Computed values

Within rev-vdW-DF2, a nanosheet of Mo1 Se1 Te1 (two monolayers stacked with a 180° twist, tellurium above molybdenum) is found to have an adhesion energy between the two layers of 0.351 J m⁻².

Within PBE+D3(BJ), a nanosheet of Sb2 Se2 Te1 (parallel bilayer, Se-on-Te stacking) is found to have an adhesion energy between the two layers of 0.424 J m⁻².